Computed values

Formula; Symmetry; System; Method; Remark; Result
MgMnF₄; Cmmm, #65; temperature: 300; Boltzmann equation in r²SCAN+U; without scattering by spins; "r2SCAN+U direction-averaged lattice thermal conductivity κL at room temperature 10.1 W m-1 K-1; lowest directional κL at room temperature (r2SCAN+U, phonon BTE) 7.62 W m-1 K-1; r2SCAN+U Boltzmann-transport phonon thermal conductivity anisotropy factor (highest/lowest direction) at room temperature 1.74"
CsZn2Sb2; I4/mmm; (105) surface; DFT-r2SCAN; -; workfunction 3.52 eV
CH2; Pnma; -; HSE06+D3; -; formation energy from the elements -0.20 eV per atom
Bi₂AsS₂; C2/m, #12; (20-1) surface plane; r²SCAN+rVV10; -; surface energy γ 0.33 J/m²
rubidium tellurite (Rb₂TeO₃); P-3, #147; -; DFT-r2SCAN; -; "theoretical density 4.18 g/cm³; energy relative to competing phases -108 meV atom⁻¹; atomization energy per atom 3.66 eV per atom"
Sc₃BN; R-3m, #166; -; DFT-PBEsol; -; average volume per atom 14.7 A^3/atom
rhombohedral perovskite lanthanum gallate; -; -; r²SCANh; without LO-TO splitting; highest phonon wavenumber at q = 0 (without LO–TO splitting) 734 cm-1
Cs₂NaSn₃Sb₃; P3m1, #156; -; DFT-HSE06; -; calculated band gap 0.63 eV